[InF3(H2O)4](aq), pentagonal bipyramidal, singlet by ωB97M-V/SMD//B3LYP-D4 with no outer waters → intrinsic atomic orbital partial charge on indium 1.66 e, average IAO charge per F ligand -0.73 e, mean IAO charge of the aqua ligands 0.13 e, IAO partial charge of the most positively charged hydrogen atom 0.430 e
[In(H2P2O7)(H2O)5]⁺ in aqueous solution, octahedral, singlet, ligand bound by 1 phosphoryl O, protonated at phosphoryl O ×2; ligand, in any protonation state: pyrophosphate by ωB97M-V/SMD//B3LYP-D4 with no outer waters → intrinsic atomic orbital partial charge on indium 1.69 e, IAO charge on the H2P2O7 ligand -1.46 e, mean IAO charge of the aqua ligands 0.15 e, IAO partial charge of the most positively charged hydrogen atom 0.446 e
[In(NH2OH)2(H2O)4]³⁺ complex in water, octahedral, singlet, ligand bound by 2 O on N, protonated at amine N ×2; ligand, in any protonation state: hydroxylamine by ωB97M-V/SMD//B3LYP-D4 with no outer waters → intrinsic atomic orbital partial charge on indium 1.67 e, IAO ligand charge q(NH2OH), mean per ligand 0.28 e, mean IAO charge of the aqua ligands 0.19 e, IAO partial charge of the most positively charged hydrogen atom 0.448 e
[In(C3H4N2)(H2O)5]³⁺ complex in water, octahedral, singlet, ligand bound by 1 ring N, protonated at ring N; ligand, in any protonation state: imidazole by ωB97M-V/SMD//B3LYP-D4 with no outer waters → intrinsic atomic orbital partial charge on indium 1.70 e, intrinsic atomic orbital charge on the imidazole ligand 0.33 e, mean IAO charge of the aqua ligands 0.19 e, IAO partial charge of the most positively charged hydrogen atom 0.447 e
aqueous [In(SO4)(OH)(H2O)4], octahedral, singlet, ligand bound by 1 sulfuryl O; ligand, in any protonation state: sulfate by ωB97M-V/SMD//B3LYP-D4 with no outer waters → intrinsic atomic orbital partial charge on indium 1.62 e, IAO charge on the SO4 ligand -1.53 e, mean IAO charge of the aqua ligands 0.13 e, OH ligand charge (IAO) -0.61 e, IAO partial charge of the most positively charged hydrogen atom 0.440 e
[In(C4H4NO2)(H2O)5]²⁺ in aqueous solution, octahedral, singlet, ligand bound by 1 amide N; ligand, in any protonation state: succinimidate by ωB97M-V/SMD//B3LYP-D4 with no outer waters → intrinsic atomic orbital partial charge on indium 1.66 e, intrinsic atomic orbital charge on the succinimidate ligand -0.45 e, mean IAO charge of the aqua ligands 0.16 e, IAO partial charge of the most positively charged hydrogen atom 0.446 e
aqueous [In(C4H5NO4)(H2O)3]⁺, octahedral, singlet, ligand bound by 1 amine N and 2 carboxyl O; ligand, in any protonation state: L-aspartate by ωB97M-V/SMD//B3LYP-D4 with no outer waters → intrinsic atomic orbital partial charge on indium 1.64 e, intrinsic atomic orbital charge on the L-aspartate ligand -1.21 e, mean IAO charge of the aqua ligands 0.19 e, IAO partial charge of the most positively charged hydrogen atom 0.447 e
[In(C2H4NO2)(H2O)4]²⁺ in aqueous solution, octahedral, singlet, ligand bound by 1 amine N and 1 carboxyl O; ligand, in any protonation state: glycinate by ωB97M-V/SMD//B3LYP-D4 with no outer waters → intrinsic atomic orbital partial charge on indium 1.69 e, intrinsic atomic orbital charge on the glycinate ligand -0.45 e, mean IAO charge of the aqua ligands 0.19 e, IAO partial charge of the most positively charged hydrogen atom 0.449 e
[In(OH)(H2O)5]²⁺ in aqueous solution, octahedral, singlet by ωB97M-V/SMD//B3LYP-D4 with no outer waters → intrinsic atomic orbital partial charge on indium 1.70 e, mean IAO charge of the aqua ligands 0.18 e, OH ligand charge (IAO) -0.60 e, IAO partial charge of the most positively charged hydrogen atom 0.445 e
aqueous [In(H3SiO4)(OH)(H2O)4]⁺, octahedral, singlet, ligand bound by 1 O, protonated at O ×3; ligand, in any protonation state: silicate by ωB97M-V/SMD//B3LYP-D4 with no outer waters → intrinsic atomic orbital partial charge on indium 1.62 e, IAO charge on the H3SiO4 ligand -0.56 e, mean IAO charge of the aqua ligands 0.14 e, OH ligand charge (IAO) -0.61 e, IAO partial charge of the most positively charged hydrogen atom 0.438 e
[In(CH3N5)(OH)2(H2O)3]⁺ in aqueous solution, distorted octahedral, singlet, ligand bound by 1 ring N, protonated at ring N; ligand, in any protonation state: 5-aminotetrazolate by ωB97M-V/SMD//B3LYP-D4 with no outer waters → intrinsic atomic orbital partial charge on indium 1.57 e, intrinsic atomic orbital charge on the 5-aminotetrazolate ligand 0.22 e, mean IAO charge of the aqua ligands 0.14 e, mean q_IAO per OH ligand -0.61 e, IAO partial charge of the most positively charged hydrogen atom 0.436 e
[In(H2PO2)(H2O)5]²⁺ in aqueous solution, octahedral, singlet, ligand bound by 1 O; ligand, in any protonation state: hypophosphite by ωB97M-V/SMD//B3LYP-D4 with no outer waters → intrinsic atomic orbital partial charge on indium 1.70 e, IAO charge on the H2PO2 ligand -0.57 e, mean IAO charge of the aqua ligands 0.17 e, IAO partial charge of the most positively charged hydrogen atom 0.448 e